DFT results

## orthorhombic SiCO4 in Cmmm, no. 65, pressure: 2 GPa
rev-vdW-DF2 results
atomic volume: 7 Å^3/atom

## CaF2-type nickel disilicide, biaxial ε_∥ = -1%, (001) plane
BLYP results
D(E) averaged from about 0.2 eV below to about 0.2 eV above E_F: 0.318 states/eV per atom
average v_F: 7.315 10⁵ m/s
total energy per atom referenced to zero strain: 0.709 meV/atom
mean biaxial stress (tension positive): -0.990 GPa

## CuZn2ScSe4 in I-42m
PBE results
theoretical minimum direct energy gap: 1.396 eV

## rock-salt CsBr in Fm-3m
GW (G₀W₀@LDA) results
theoretical minimum direct energy gap: 6.756 eV
measured: CsBr (CsCl type, Pm-3m): band gap 7.3 eV (mostly low-temperature values)

## rhombohedral Li2TaNbO6 in R3, no. 146, +2.4% biaxial strain parallel to (0001), zero out-of-plane strain
PBE results
average distance from each atom to its closest neighbor: 1.961 Å
shortest center-to-vertex distance in the O coordination polyhedron: 1.902 Å
maximum first-shell bond length around oxygen: 2.312 Å

## tetragonal Ag2Cd in I4/mmm, no. 139, biaxial ε_∥ = +0.75%, (001) plane
vdW-DF-cx results
atomic volume: 18 Å^3/atom

## rhombohedral LaY4N5 in R-3m, no. 166, biaxial ε_∥ = +1%, (0001) plane
PBE results
remark: without LO-TO splitting
highest optical phonon frequency at Γ: 520 cm^-1

## α-tantalum hemicarbide, biaxial ε_∥ = -2%, (0001) plane
PBEsol results
out-of-plane strain ε_⊥ for the (0001) orientation: 1.177 %

## trigonal HfRuN2 in P3m1, no. 156, at the lattice parameters of HfNbN2
PBE results
remark: doubtful: the cells may differ in a second way, such as a distortion that only some of them made, so their differences needn't come from the stated change
D(E) averaged from about 0.2 eV below to about 0.2 eV above E_F: 0.216 states/eV per atom

## monoclinic TiV2NbO8 in Pm, no. 6
PET-OMat-S (machine-learned potential) results
remark: doubtful: it relaxed to a cell whose proportions differ from the given one's by over 8%; without LO-TO splitting
highest optical phonon frequency at Γ: 853 cm^-1

## wurtzite cadmium selenide, +3% uniaxial deformation along [0001], cell otherwise fixed
PBEsol results
total energy per atom referenced to zero strain: 5.706 meV/atom
tension-positive uniaxial stress: 2.392 GPa

## HfMoCO in P3m1
LDA results
mass density: 11.47 g/cm3
average distance from each atom to its closest neighbor: 2.196 Å
unit-cell parameter a: 2.943 Å
lattice parameter c: 5.838 Å
mean distance between the oxygen site and the 6 closest atoms: 2.265 Å

## rhombohedral ScGaMgO4 in R3m, no. 160
PBEsol results
mass density: 4.282 g/cm3
average distance from each atom to its closest neighbor: 1.971 Å
unit-cell parameter a: 3.299 Å
lattice parameter c: 25.05 Å
mean distance between the scandium site and the 6 closest atoms: 2.148 Å

## rhombohedral Sn3Ge3N8 in R3, no. 146
HSE06@PBE results
theoretical minimum direct energy gap: 1.451 eV

## trigonal Hf4Cr2BN in P-3m1, no. 164
PBE results
formation energy from the elements: -0.3 eV per atom

## monoclinic NbWMo2S8 in Cm, no. 8, +1.2% strain applied along the [010] axis
GFN1-xTB (tight binding) results
remark: doubtful: the average over energy may be far from the value at the Fermi level itself, and can even change the other way
D(E) averaged from about 0.4 eV below to about 0.4 eV above E_F: 0.362 states/eV per atom

## alpha-ZnP2 in P43212
PET-OMat-S (machine-learned potential) results
formation energy from the elements: -0.2 eV per atom
measured: formation enthalpy -101.7 kJ/mol (tetragonal, 298 K)

## orthorhombic GaAlAsSb in Pmm2, no. 25, +1% strain applied along the [100] axis
PBE+D3(BJ) results
theoretical band gap: 0.1 eV

## orthorhombic WMo in Cmme, no. 67
vdW-DF-cx results
softest optical mode frequency at q = 0 (negative if unstable): 106.4 cm^-1

## zincblende copper(I) bromide, +2% strain applied along the [111] axis
PET-OMAD-S (machine-learned potential) results
total energy per atom referenced to zero strain: 1.186 meV/atom
tension-positive uniaxial stress: 0.874 GPa

## trigonal ScInGa2S6 in P-3m1, no. 164
SevenNet-l3i5 (machine-learned potential) results
compression modulus: 74 GPa

## tetragonal InGa2PAs2 in I-4m2, no. 119
MACE-MPA-0 (machine-learned potential) results
elastic stiffness c44: 41.51 GPa
ν_H: 0.293
empirical Vickers hardness estimate: 4.607 GPa
polycrystalline longitudinal elastic wave velocity v_l: 4.617 km/s
transverse elastic wave velocity in the polycrystal: 2.496 km/s
Θ_D (elastic): 285.2 K

## tetragonal InAlN2 in P-4m2, no. 115
LDA results
total energy with respect to the P-6m2 structure: -307.8 meV/atom

## monoclinic Mg2CdZnO4 in Pm, no. 6, +2.25% shear deformation between [001] and [010]
PET-MAD-S 1.6 (machine-learned potential) results
total energy per atom referenced to zero strain: 0.683 meV/atom
shear stress: 0.748 GPa